diamond cubic Si in Fd-3m, (As(Si)–C(i)) defect complex, total magnetic moment 1 μB for q = 0 and 0 μB for q = -1 by DD-r2SCAN + one-dimensional multiphonon theory with HSE06 coupling (remark: it has rearranged away from the named sites; other routes probably dominate; such values missed their lab check badly, and real capture can be far faster) => direct multiphonon electron capture cross-section at room temperature, charge state 0 2.4e-16 cm²
cubic In2O3, substitutional vanadium on the In site, indium site having 6 oxygen neighbours, mean distance 2.19 Å, excess of spin-up over spin-down worth 0 μB at charge +2 and 1 μB at charge +1 by r2SCAN + one-dimensional multiphonon theory with HSE06 coupling (remark: the host also self-traps holes; the repulsion is overstated; such values missed their lab check badly, and real capture can be far faster) => direct nonradiative multiphonon hole capture cross section at room temperature, initial charge state +1 2e-22 cm²